DFT results

Task: estimate the HSE06 result for Zr2AgTeO8 [C2/m, No. 12].
Answer: calculated least direct gap 2.25 eV and calculated band gap with spin-orbit coupling 2.09 eV

Q: What does r2SCAN + SOC give for Fr4PdSi2O7 [P-1]?
A: The valence spin splitting is 0.00 meV, the valence spin splitting coefficient α is 0.00 eV Å, the conduction spin splitting is 0.00 meV and the conduction spin splitting coefficient α is 0.00 eV Å.

Task: estimate the r2SCAN + SOC result for V2BaO6 [C222, No. 21].
Answer: valence spin splitting 0.00 meV and conduction spin splitting 0.00 meV

Task: estimate the r2SCAN+rVV10 result for C12H14Br2CuN2 [P21/c].
Answer: energy above hull 189 meV/atom, cohesive energy 4.68 eV/atom and density 2.08 g/cm³